Simulation summary

r²SCAN run on Si (space group Fd-3m, no. 227), Ge interstitial at the 90° Shockley partial dislocation, Burgers vector 1/6⟨112⟩, line along ⟨110⟩, glide plane (111), core structure: glide set, with the double-period reconstruction, one defect per 15.4 Å of line finished: nearest-neighbor distance of Ge at the dislocation core, charge state 0 = 2.40 Å, Löwdin charge on Ge at the dislocation core in charge state 0 = -0.07 e, distance of the lowest-energy site from the dislocation core centre, charge state 0 = 2.8 Å, percentage excess in Voronoi volume, in the pristine core, at its preferred site in charge state 0 = 3.5 %